{"formula": "Rb2LaLuTe4", "sg": "P2/m", "xc": "HSEsol", "calculated bandgap [eV]": 2.03}
{"formula": "MoW3S3Se5", "sg": "P3m1", "xc": "HSE06+D3(BJ)", "remark": "doubtful", "calculated bandgap [eV]": 0.51}
{"formula": "Ag3LaGa2O6", "sg": "C2/m", "xc": "r²SCANh+SOC", "calculated bandgap [eV]": 2.13}
{"formula": "Na4C4P3N", "sg": "Amm2", "xc": "CAM-B3LYP", "calculated bandgap [eV]": 6.27}